Relaxed structures from a DFT study of interstitial H near the interface of amorphous HfO2 on amorphous Al2O3

They can include metastable forms and reference structures, such as a clean host or a free molecule. Learned potentials proposed many of the starting structures, and made any amorphous part.

A periodic cell (Al52HHf40O158, charge -1), relaxed in r2SCAN:
251
Lattice="11 0 0 0 11 0 0 0 23.3476" pbc="T T T"
Al 3.308 7.174 0.007
O 0.758 4.529 0.146
Hf 0.043 6.565 0.255
Hf 1.194 9.517 0.315
Hf 4.702 2.323 0.444
O 2.421 0.183 0.506
O 9.673 3.086 0.503
O 3.759 5.465 0.515
O 7.094 7.263 0.635
Hf 8.167 1.853 0.801
Hf 4.505 10.01 0.956
O 10.01 8.216 1.148
Hf 8.04 8.958 1.082
O 1.74 7.624 1.152
O 4.415 7.841 1.317
O 8.588 10.989 1.458
O 7.477 4.973 1.572
O 0.998 1.953 1.667
Hf 5.354 5.841 1.845
O 6.294 9.845 1.803
O 4.391 1.163 1.997
O 5.061 3.775 1.963
O 10.181 5.632 2.004
Hf 0.071 3.776 2.151
O 0.85 9.885 2.316
O 7.034 1.767 2.587
O 3.41 9.942 2.629
Hf 2.349 0.741 2.745
O 1.635 4.426 3.051
Hf 2.874 8.002 3.058
Hf 10.634 8.382 3.134
O 8.413 9.047 3.163
Hf 8.42 5.253 3.316
O 3.883 6.283 3.305
Hf 7.358 10.909 3.385
O 9.535 3.468 3.512
O 6.589 6.459 3.474
Hf 5.293 2.641 3.669
O 1.142 7.22 3.672
O 3.486 1.832 4.133
O 9.388 6.959 4.151
O 7.083 3.958 4.33
O 1.251 0.877 4.419
O 8.96 0.571 4.464
O 4.503 4.233 4.626
Hf 2.602 5.162 4.616
Hf 7.429 7.921 4.718
O 6.342 9.742 4.73
O 3.185 8.538 4.94
O 10.726 9.186 4.951
O 6.458 1.529 5.117
Hf 8.38 2.511 5.051
Hf 10.763 0.125 5.466
O 1.908 3.507 5.558
Hf 5.678 5.546 5.694
O 7.717 6.041 5.764
O 5.733 7.578 5.851
O 1.265 6.049 6.003
Hf 10.452 7.152 6.045
Hf 4.611 9.269 6.028
O 4.174 0.252 6.071
Hf 2.64 1.631 6.1
O 10.015 5.041 6.093
O 10.271 2.09 6.177
O 8.57 8.572 6.205
O 3.77 5.912 6.45
O 1.41 0.013 6.795
O 8.064 3.149 6.915
O 4.35 2.799 7.036
Hf 0.619 4.096 6.994
Hf 5.617 1.22 7.232
O 0.833 8.225 7.246
O 9.876 10.631 7.379
O 7.696 0.803 7.523
Hf 8.402 5.079 7.487
O 6.246 5.004 7.555
Hf 2.433 6.983 7.611
Hf 7.901 9.814 7.555
O 5.868 10.053 7.681
O 1.603 2.396 7.816
O 9.576 6.868 7.834
O 3.665 8.666 7.825
Hf 9.401 1.778 8.083
O 1.591 5.244 8.326
Hf 0.62 9.948 8.334
O 10.067 3.787 8.404
O 3.889 0.709 8.657
Hf 4.909 4.039 8.761
O 6.002 2.317 8.968
O 10.977 0.805 9.343
O 8.346 9.185 9.328
Hf 4.275 9.825 9.441
O 8.363 5.433 9.539
O 4.186 5.863 9.546
Hf 2.256 1.629 9.588
O 3.187 3.473 9.681
O 2.1 10.309 9.714
O 1.998 7.28 9.758
Hf 9.409 7.294 9.841
O 10.905 8.723 9.866
O 8.862 2.174 9.986
O 5.796 8.419 10.124
Hf 2.241 5.291 10.263
O 5.865 10.875 10.412
Hf 9.62 4.034 10.519
O 0.804 3.843 10.551
O 5.65 3.898 10.841
Hf 5.655 1.802 10.909
O 10.493 6.033 10.992
Hf 7.303 9.585 11.076
O 3.758 1.46 11.227
Hf 4.706 7.121 11.197
O 3.542 8.879 11.191
Hf 10.216 0.834 11.278
Hf 1.458 8.822 11.264
O 1.329 1.455 11.529
O 8.447 7.86 11.49
O 8.251 0.3 11.747
O 3.079 6.053 12.03
O 6.402 6.337 11.972
O 10.221 2.664 12.102
O 8.332 4.329 12.097
Al 6.608 4.6 12.1
O -0.001 10.114 12.078
Al 0.914 3.182 12.193
Al 2.767 1.199 12.708
O 6.499 2.068 12.739
Al 10.703 6.233 12.747
O 0.995 7.465 12.805
Al 7.563 7.294 12.991
H 4.95 7.791 13.023
O 7.041 9.098 13.015
O 0.628 4.758 13.104
O 2.115 10.518 13.243
Al 8.139 1.291 13.354
O 2.255 2.895 13.353
O 4.273 0.617 13.621
O 9.079 6.288 13.577
Al 2.555 6.686 13.647
O 9.838 0.699 13.69
O 6.605 4.518 13.9
Al 0.35 10.653 13.869
Al 8.4 4.497 14.025
Al 5.636 1.504 14.214
O 8.654 2.761 14.328
O 3.152 8.228 14.307
Al 3.519 10.008 14.293
O 4.324 5.791 14.443
O 7.029 0.431 14.555
Al 1.521 4.087 14.666
O 6.79 7.283 14.733
Al 6.844 9.648 14.674
Al 4.815 7.517 14.823
O 0.872 1.198 14.912
Al 10.245 2.091 14.927
Al 5.36 4.581 15.132
O 1.89 5.828 15.081
O 5.149 9.453 15.196
O 10.827 9.625 15.214
O 5.228 2.736 15.443
O 10.843 3.791 15.361
O 8.225 9.159 15.672
O 8.455 5.166 15.815
O 3.135 10.895 15.795
Al 8.218 7.283 15.885
Al 2.202 1.383 16.041
O 2.421 3.218 15.983
O 9.993 7.062 16.21
O 9.684 1.197 16.348
Al 10.29 5.184 16.445
Al 9.327 10.402 16.371
Al 0.071 8.439 16.496
O 4.276 7.257 16.59
Al 2.369 6.295 16.781
O 5.851 4.871 16.88
Al 4.326 10.305 17.014
Al 5.54 2.357 17.208
O 1.629 7.923 17.169
Al 7.63 4.684 17.337
O 7.274 2.851 17.394
O 0.782 5.505 17.354
O 5.379 0.663 17.484
O 7.356 7.123 17.463
Al 8.552 1.662 17.578
O 10.363 9.678 17.64
O 8.029 10.994 17.62
Al 5.589 7.562 17.708
O 2.512 1.574 17.753
Al 2.546 3.415 17.773
O 3.212 5.172 17.92
O 5.497 9.277 17.931
O 9.635 4.411 17.972
O 2.942 10.084 18.2
O 4.429 3.15 18.43
Al 4.92 4.969 18.459
Al 6.761 10.327 18.614
Al 2.102 8.668 18.692
O 1.189 3.539 18.958
Al 0.195 5.036 19.012
O 7.626 5.141 19.079
O 5.329 6.592 19.139
Al 2.683 0.523 19.249
O 9.17 2.067 19.151
Al 10.687 10.378 19.237
Al 7.97 7.028 19.253
O 0.851 0.645 19.54
O 9.679 6.992 19.531
O 7.559 8.92 19.454
Al 8.836 3.865 19.592
O 0.693 9.014 19.709
O 3.064 7.926 19.933
O 1.092 6.277 19.966
O 6.691 0.454 20.09
Al 0.996 2.307 20.203
O 2.748 1.991 20.311
O 5.348 4.459 20.271
Al 3.971 3.221 20.388
O 9.445 10.781 20.396
Al 8.263 1.287 20.521
Al 10.987 7.585 20.469
O 3.792 10.656 20.521
O 10.282 4.254 20.555
O 7.837 3.057 20.849
Al 2.679 6.324 20.765
Al 5.727 6.123 20.963
O 7.248 7.037 20.988
O 2.973 4.547 21.11
Al 3.985 8.901 21.132
Al 7.235 8.781 21.172
Al 5.283 0.337 21.259
O 5.07 2.27 21.421
Al 6.389 3.517 21.635
O 5.652 9.407 21.572
O 4.325 6.986 21.705
O 0.482 2.429 21.911
Al 9.531 10.642 22.143
O 0.072 8.117 22.184
O 8.469 1.03 22.302
Al 10.381 3.891 22.353
O 6.405 5.13 22.39
O 1.939 6.367 22.417
O 8.37 9.326 22.43
O 9.441 5.564 22.72
O 3.115 8.983 22.763
Al 2.506 4.586 22.89
O 0.071 10.975 22.884
O 5.177 0.431 23.038
O 2.834 2.826 23.227
Al 1.358 1.575 23.276
O 6.628 2.76 23.293
Al 7.774 5.752 23.327

A periodic cell (Al52HHf40O158, charge -1), relaxed in r2SCAN:
251
Lattice="11 0 0 0 11 0 0 0 23.3476" pbc="T T T"
Al 7.78 5.739 0.006
Al 3.307 7.171 0.023
O 0.755 4.526 0.153
Hf 0.047 6.565 0.256
Hf 1.192 9.517 0.343
Hf 4.697 2.298 0.444
O 2.417 0.183 0.522
O 9.669 3.09 0.515
O 3.752 5.461 0.531
O 7.119 7.268 0.629
Hf 8.172 1.845 0.81
Hf 4.516 9.997 0.975
Hf 8.065 8.956 1.098
O 1.742 7.62 1.169
O 10.048 8.236 1.153
O 4.426 7.832 1.326
O 8.6 10.985 1.459
O 7.481 4.98 1.605
O 0.99 1.953 1.679
O 6.312 9.835 1.804
Hf 5.361 5.82 1.851
O 4.404 1.14 2.002
O 5.061 3.754 1.95
O 10.191 5.65 2.018
Hf 0.071 3.785 2.162
O 0.86 9.889 2.341
O 7.049 1.762 2.592
O 3.415 9.932 2.639
Hf 2.342 0.73 2.753
O 1.64 4.422 3.059
Hf 2.898 7.989 3.072
Hf 10.658 8.35 3.151
O 8.438 9.043 3.17
O 3.903 6.273 3.315
Hf 8.427 5.264 3.368
Hf 7.366 10.902 3.39
O 9.543 3.481 3.536
O 6.583 6.466 3.484
Hf 5.295 2.63 3.66
O 1.173 7.196 3.699
O 3.479 1.829 4.123
O 9.426 6.971 4.171
O 7.07 3.941 4.327
O 1.259 0.862 4.439
O 8.974 0.542 4.462
O 4.508 4.226 4.595
Hf 2.61 5.152 4.625
Hf 7.465 7.929 4.729
O 6.341 9.729 4.713
O 3.223 8.514 4.948
Hf 8.392 2.488 5.048
O 10.771 9.152 4.982
O 6.469 1.5 5.102
Hf 10.77 0.102 5.488
O 1.91 3.51 5.572
Hf 5.72 5.544 5.623
O 7.767 6.008 5.683
O 5.773 7.567 5.873
Hf 4.638 9.259 6.035
O 4.181 0.239 6.054
Hf 2.635 1.615 6.088
O 10.078 5.088 6.108
O 1.346 6.056 6.051
Hf 10.553 7.177 6.088
O 10.258 2.058 6.168
O 8.569 8.595 6.221
O 3.828 5.836 6.485
O 1.423 10.992 6.811
O 4.372 2.794 6.936
O 8.073 3.166 6.881
Hf 0.649 4.128 7.037
Hf 5.654 1.221 7.177
O 0.933 8.195 7.325
O 9.904 10.605 7.397
O 7.734 0.812 7.497
O 6.305 5.027 7.492
Hf 8.44 5.103 7.467
Hf 7.93 9.823 7.588
Hf 2.557 6.925 7.705
O 5.893 10.099 7.667
O 1.564 2.385 7.793
O 9.6 6.924 7.846
O 3.718 8.677 7.852
Hf 9.427 1.789 8.089
O 10.022 3.802 8.371
O 1.521 5.301 8.405
Hf 0.644 9.928 8.365
O 3.888 0.773 8.616
Hf 4.896 4.039 8.575
O 6.011 2.365 8.896
O 4.145 5.887 9.297
O 10.98 0.805 9.354
O 8.399 9.242 9.377
Hf 4.298 9.929 9.42
O 3.194 3.469 9.501
O 8.366 5.492 9.516
Hf 2.232 1.636 9.57
O 2.131 10.343 9.717
O 2.242 7.29 9.936
Hf 9.413 7.325 9.873
O 10.995 8.666 9.911
O 8.864 2.182 10.002
O 5.805 8.486 10.027
Hf 2.25 5.132 10.341
O 0.653 3.847 10.423
O 5.885 10.969 10.381
Hf 9.582 4.06 10.519
O 5.602 3.997 10.772
Hf 5.62 1.911 10.858
Hf 4.526 7.149 10.854
O 10.458 6.076 11.056
Hf 7.26 9.627 11.074
O 3.747 1.503 11.225
O 3.633 8.992 11.224
Hf 10.229 0.902 11.308
Hf 1.521 8.861 11.335
O 1.341 1.49 11.504
O 8.367 7.887 11.506
H 2.572 3.897 11.709
O 8.261 0.29 11.77
Al 6.499 4.754 12.05
O 3.243 6.107 12.039
O 6.141 6.496 12.017
O 10.259 2.747 12.114
Al 1.034 3.275 12.129
O 8.23 4.426 12.055
O 0.014 10.148 12.086
Al 2.745 1.21 12.713
O 6.473 2.085 12.692
Al 10.735 6.28 12.795
O 1.085 7.483 12.856
Al 7.465 7.332 12.972
O 6.815 9.101 13.004
O 0.684 4.811 13.118
Al 8.123 1.329 13.322
O 2.116 10.506 13.259
O 2.109 2.738 13.539
O 4.28 0.622 13.608
O 9.045 6.336 13.586
O 9.839 0.75 13.661
Al 2.701 6.642 13.651
O 6.55 4.579 13.853
Al 0.332 10.67 13.893
Al 8.347 4.534 13.963
O 3.504 8.226 14.051
Al 5.627 1.548 14.18
O 8.623 2.806 14.284
Al 3.573 10.047 14.276
O 7.021 0.475 14.53
O 4.345 5.87 14.51
Al 1.488 4.077 14.69
O 6.723 7.297 14.741
Al 6.816 9.711 14.67
Al 10.215 2.11 14.914
O 0.785 1.122 15.045
Al 4.868 7.534 15.036
Al 5.358 4.605 15.132
O 1.924 5.848 15.099
O 10.779 9.592 15.188
O 5.173 9.507 15.329
O 5.206 2.783 15.404
O 10.806 3.809 15.36
O 8.2 9.165 15.627
O 8.394 5.19 15.802
O 3.113 10.878 15.788
Al 8.185 7.281 15.876
O 2.381 3.236 16.037
Al 2.178 1.377 16.056
O 9.956 7.061 16.224
O 9.561 1.208 16.298
Al 9.298 10.407 16.348
Al 10.227 5.176 16.444
Al 0.033 8.44 16.496
O 4.284 7.341 16.704
Al 2.26 6.256 16.827
O 5.821 4.885 16.887
Al 4.344 10.321 17.014
Al 5.486 2.398 17.18
O 1.602 7.922 17.157
Al 7.608 4.665 17.335
O 5.32 0.722 17.416
O 7.224 2.854 17.386
O 0.707 5.502 17.372
O 7.34 7.165 17.483
Al 8.478 1.643 17.571
O 10.342 9.7 17.624
O 8.002 10.959 17.63
O 2.496 1.569 17.77
Al 2.52 3.408 17.813
Al 5.599 7.625 17.82
O 9.571 4.383 17.951
O 3.173 5.196 17.95
O 5.494 9.334 18.052
O 2.94 10.08 18.197
O 4.398 3.179 18.438
Al 4.892 4.992 18.471
Al 2.103 8.665 18.683
Al 6.832 10.27 18.702
O 1.149 3.548 18.976
Al 0.136 5.051 19.042
O 9.124 2.051 19.134
O 7.598 5.134 19.075
O 5.32 6.593 19.191
Al 10.681 10.381 19.229
Al 2.683 0.515 19.253
Al 7.99 6.985 19.269
O 9.711 6.897 19.512
O 7.626 8.873 19.507
O 0.849 0.635 19.556
Al 8.802 3.843 19.586
O 0.668 8.995 19.677
O 3.049 7.927 19.944
O 1.098 6.26 19.977
O 6.699 0.437 20.109
Al 0.993 2.301 20.212
O 2.744 1.994 20.309
O 5.348 4.451 20.293
Al 3.97 3.219 20.399
O 9.445 10.781 20.395
Al 8.262 1.284 20.535
Al 10.991 7.568 20.464
O 3.781 10.652 20.536
O 10.24 4.243 20.556
Al 2.679 6.318 20.778
O 7.821 3.046 20.857
Al 5.724 6.106 20.998
O 7.265 6.993 21.01
O 2.974 4.543 21.126
Al 3.977 8.896 21.142
Al 7.245 8.732 21.218
Al 5.279 0.322 21.262
O 5.064 2.255 21.427
O 5.657 9.383 21.552
Al 6.38 3.506 21.653
O 4.32 6.98 21.72
O 0.475 2.43 21.918
Al 9.539 10.637 22.144
O 0.062 8.104 22.173
O 8.482 1.028 22.308
Al 10.371 3.889 22.36
O 6.394 5.114 22.429
O 1.938 6.366 22.43
O 8.384 9.32 22.442
O 9.441 5.557 22.731
O 3.115 8.98 22.779
Al 2.505 4.58 22.904
O 0.077 10.969 22.887
O 5.177 0.405 23.038
O 2.829 2.817 23.236
Al 1.349 1.573 23.288
O 6.625 2.737 23.3

A periodic cell (Al52HHf40O158, net moment 1 μB), relaxed in r2SCAN:
251
Lattice="11 0 0 0 11 0 0 0 23.3476" pbc="T T T"
Al 7.791 5.74 0.025
Al 3.313 7.18 0.035
O 0.766 4.531 0.162
Hf 0.049 6.566 0.282
Hf 1.199 9.52 0.339
O 2.425 0.183 0.527
Hf 4.707 2.308 0.454
O 9.68 3.087 0.517
O 3.765 5.472 0.534
O 7.102 7.257 0.658
Hf 8.175 1.849 0.819
Hf 4.507 10.011 0.995
Hf 8.045 8.957 1.099
O 1.741 7.626 1.182
O 10.018 8.22 1.167
O 4.42 7.846 1.344
O 8.595 10.985 1.47
O 7.48 4.972 1.615
O 1.001 1.957 1.678
O 6.301 9.841 1.833
Hf 5.361 5.841 1.868
O 4.396 1.151 2.013
O 5.061 3.771 1.959
O 10.18 5.627 2.022
Hf 0.065 3.772 2.172
O 0.847 9.9 2.334
O 7.032 1.762 2.586
O 3.405 9.94 2.665
Hf 2.342 0.742 2.762
O 1.638 4.438 3.051
Hf 2.873 8.001 3.096
Hf 10.629 8.407 3.158
O 8.425 9.051 3.183
O 3.884 6.284 3.325
Hf 8.432 5.253 3.366
Hf 7.36 10.914 3.402
O 9.534 3.459 3.54
O 6.584 6.456 3.511
Hf 5.29 2.638 3.661
O 1.13 7.235 3.725
O 3.475 1.845 4.135
O 9.41 6.97 4.171
O 1.249 0.873 4.44
O 7.078 3.95 4.356
O 8.969 0.568 4.471
O 4.506 4.233 4.617
Hf 2.61 5.136 4.62
Hf 7.457 7.926 4.744
O 6.367 9.746 4.773
O 3.209 8.511 4.982
O 10.746 9.189 4.993
O 6.445 1.524 5.096
Hf 8.382 2.499 5.089
Hf 10.759 0.139 5.493
O 1.879 3.501 5.557
Hf 5.712 5.544 5.662
O 7.746 6.024 5.744
O 5.755 7.573 5.883
Hf 10.548 7.157 6.045
O 4.174 0.25 6.058
Hf 2.635 1.635 6.104
O 10.047 5.032 6.067
O 1.328 6.035 6.057
Hf 4.633 9.268 6.053
O 10.263 2.073 6.222
O 8.591 8.558 6.235
O 3.806 5.854 6.489
O 1.416 0.037 6.822
O 8.065 3.174 6.931
O 4.35 2.818 6.987
Hf 0.616 4.112 7.02
Hf 5.64 1.222 7.174
O 0.928 8.215 7.3
O 7.708 0.817 7.369
O 9.893 10.597 7.423
O 6.267 5.018 7.546
Hf 8.428 5.09 7.474
Hf 7.915 9.819 7.551
Hf 2.544 6.946 7.664
O 5.861 10.114 7.705
O 1.647 2.457 7.821
O 9.683 6.828 7.828
O 3.695 8.683 7.874
Hf 9.366 1.744 8.132
Hf 0.636 9.946 8.333
O 10.067 3.782 8.418
O 1.484 5.337 8.424
O 3.844 0.77 8.635
Hf 4.873 4.022 8.632
O 5.981 2.336 8.918
O 8.218 8.9 9.221
O 0.049 0.913 9.332
O 4.094 5.9 9.333
Hf 4.293 9.939 9.438
O 8.363 5.46 9.531
Hf 2.205 1.669 9.603
O 3.175 3.53 9.717
Hf 9.417 7.283 9.807
O 2.1 10.339 9.75
O 10.944 8.716 9.887
O 8.746 2.242 9.993
O 2.205 7.319 9.973
O 5.766 8.455 10.082
Hf 2.155 5.236 10.309
O 5.909 10.937 10.381
Hf 9.591 4.03 10.502
O 0.773 3.778 10.558
O 5.653 3.972 10.778
Hf 5.668 1.869 10.883
Hf 4.503 7.167 10.872
O 10.548 6.032 10.984
Hf 7.371 9.646 10.996
Hf 10.125 0.784 11.221
O 3.769 1.474 11.225
Hf 1.481 8.943 11.291
O 3.598 8.98 11.259
O 8.402 7.846 11.487
O 1.298 1.442 11.575
O 8.191 0.329 11.877
Al 6.569 4.714 12.036
O 10.137 2.659 12.087
O 8.296 4.466 12.072
O 3.176 6.002 12.099
O 6.081 6.448 12.105
O 10.949 10.127 12.11
Al 0.84 3.147 12.219
Al 2.752 1.22 12.692
O 6.468 2.128 12.741
Al 10.664 6.271 12.733
O 0.981 7.513 12.84
Al 7.476 7.357 12.946
O 6.87 9.11 12.959
O 0.62 4.799 13.103
O 2.123 10.462 13.218
O 2.246 2.934 13.334
Al 8.145 1.355 13.38
H 4.836 5.774 13.543
O 4.245 0.659 13.645
O 9.04 6.357 13.591
Al 2.463 6.766 13.556
O 9.81 0.716 13.775
O 6.604 4.542 13.862
Al 0.331 10.683 13.869
Al 8.4 4.55 13.983
O 3.496 8.169 14.025
Al 5.633 1.535 14.198
Al 3.574 10.035 14.247
O 8.665 2.827 14.339
O 4.542 5.798 14.472
O 7.018 0.484 14.567
Al 6.864 9.712 14.627
Al 1.555 4.102 14.652
O 6.745 7.322 14.73
O 0.902 1.217 14.88
Al 10.254 2.116 14.945
Al 4.908 7.604 15.018
O 2.05 5.852 15.051
Al 5.537 4.498 15.233
O 5.183 9.487 15.243
O 10.863 9.639 15.227
O 10.875 3.821 15.356
O 5.276 2.73 15.484
O 8.246 9.18 15.608
O 8.433 5.196 15.804
O 3.122 10.838 15.786
Al 8.23 7.299 15.861
Al 2.22 1.367 16.029
O 2.446 3.216 15.974
O 10.006 7.071 16.2
O 9.727 1.227 16.383
Al 10.279 5.191 16.434
Al 9.345 10.425 16.35
Al 0.071 8.454 16.516
O 4.309 7.256 16.637
Al 2.337 6.272 16.814
O 5.897 4.894 16.928
Al 4.324 10.31 17.04
O 1.651 7.928 17.157
Al 5.568 2.334 17.262
O 0.772 5.511 17.338
O 7.292 2.856 17.418
Al 7.692 4.69 17.378
O 5.382 0.652 17.506
O 7.38 7.145 17.464
O 8.032 0.002 17.598
Al 8.577 1.667 17.601
O 10.351 9.684 17.644
O 2.539 1.559 17.739
Al 2.567 3.395 17.776
Al 5.627 7.573 17.782
O 3.23 5.162 17.906
O 9.613 4.413 17.95
O 5.499 9.282 17.963
O 2.941 10.083 18.211
O 4.448 3.15 18.439
Al 4.932 4.962 18.497
Al 6.783 10.33 18.623
Al 2.111 8.664 18.706
O 1.185 3.544 18.933
Al 0.198 5.054 19.022
O 7.647 5.153 19.111
O 9.187 2.072 19.174
O 5.332 6.582 19.171
Al 10.691 10.382 19.244
Al 2.686 0.524 19.263
Al 8.01 7.03 19.271
O 0.854 0.653 19.534
O 9.726 6.953 19.516
O 7.593 8.919 19.454
Al 8.844 3.865 19.624
O 0.693 9.01 19.704
O 3.08 7.933 19.946
O 1.129 6.284 19.956
O 6.705 0.459 20.091
Al 0.989 2.321 20.2
O 2.746 2.01 20.296
O 5.357 4.456 20.295
Al 3.975 3.224 20.424
O 9.453 10.78 20.408
Al 8.275 1.287 20.543
Al 0.009 7.578 20.484
O 3.789 10.667 20.537
O 10.304 4.26 20.555
Al 2.7 6.332 20.794
O 7.847 3.057 20.869
Al 5.748 6.124 20.998
O 7.267 7.044 20.989
O 2.98 4.553 21.129
Al 7.251 8.786 21.177
Al 3.99 8.909 21.152
Al 5.293 0.331 21.27
O 5.078 2.263 21.436
O 5.665 9.411 21.547
Al 6.4 3.513 21.66
O 4.337 6.988 21.724
O 0.488 2.433 21.915
O 0.074 8.111 22.193
Al 9.54 10.639 22.16
O 8.477 1.027 22.317
Al 10.393 3.894 22.371
O 6.43 5.13 22.409
O 1.945 6.375 22.435
O 8.376 9.325 22.444
O 9.449 5.559 22.734
O 3.123 8.985 22.784
Al 2.514 4.589 22.914
O 0.083 10.975 22.891
O 5.182 0.412 23.05
O 2.842 2.823 23.232
Al 1.361 1.576 23.287
O 6.633 2.753 23.307
